DFT results

| Formula | System | Method | Remark | Oxygen-17 quadrupolar coupling C_Q [MHz] |
|---|---|---|---|---|
| a-InGaZnO$_{4}$ at a low density of 4.75 g/cm³ | O atom (bonded to 1 In and 2 Zn at 1.85 to 2.08 Å), undefected host, quenched structure no. 2 | r2SCAN with semicore states | such values missed their lab check; a learned potential made the glass | 5.77 |